Calculated properties

r2SCAN ΔSCF on r2SCAN+rVV10 geometries gives a C atom (in C10H18HfNO; bonded to H, 2 C and Hf; one of 5 alike) of the adsorbed product of the step O-Hf(C5H5)(NMe2)2* + iPrOH → O-Hf(C5H5)(NMe2)(OiPr)* + HNMe2 (earlier: HfCp(NMe2)3 binds at O-H and loses NMe2 as HNMe2) on α-cristobalite SiO2(101) with 4.9 single silanols per nm² (coverage 0.61 per nm²) (remark: its lab check passed, but had no case like this; the product may have lower forms) a C 1s binding energy (referenced to the vacuum level of the adsorbate-free surface, calibrated to one measured line) of 290.21 eV.